DFT results

Compound & System & Functional & Bader charge of the reacting Si atom at the transition state [e] & Bader charge of the reacting H atom at the transition state [e] & Bader charge of the reacting N atom at the transition state [e] & Bader charge of the reacting O atom at the transition state [e] \\
\hline
α-cristobalite SiO$_2$(101) surface with a single-silanol density of 4.9 nm⁻² & reaction O-SiH3* + N2O → O-SiH2(OH)* + N2 (oxidant's insertion; following O-H* + SiH3(NiPr2) → O-SiH3* + HNiPr2; the grafted Si is bonded to one O of the surface), in-plane supercell area 1.63 nm² & r2SCAN+rVV10 & 2.90 & -0.39 & 0.06 & -0.51 \\